According to HSE06, orthorhombic K$_2$Be$_2$Si$_6$O$_{15}$ (space group Cmc2$_1$) has a theoretical smallest valence-to-conduction band separation at the same k-point of 6.85 eV and a theoretical electronic band gap E$_g$ with SOC included of 6.65 eV.
At the r2SCAN level, MnScInS3 (space group Pnma) shows a theoretical smallest valence-to-conduction band separation at the same k-point of 1.03 eV.